r2SCAN molecular dynamics gives one impact of a neutral 15 eV Ar atom on surface obtained by adding 10.2 Cl atoms per nm² to pristine Si(100) with tilted dimers in p(2×2) order (θ_i = 0°, aim point 0.1 Å off the centre of the largest gap between the top atoms, impact parameters 0.29 Å to Cl (1.1 Å below the top) and 0.60 Å to Si (3.0 Å below the top), T = 0 K, depth zero at the host's topmost atom and positive inward) (remark: one trajectory, not a mean) an E_kin,slab(t = 89.6 fs) of 5.73 eV, an E_kin,slab(t = 128.6 fs) of 4.27 eV, an E_kin,slab(t = 206.6 fs) of 5.41 eV, an E_kin,slab(t = 284.6 fs) of 4.73 eV, an E_kin,slab(t = 323.6 fs) of 4.51 eV and an E_kin,slab(t = 407.6 fs) of 4.64 eV.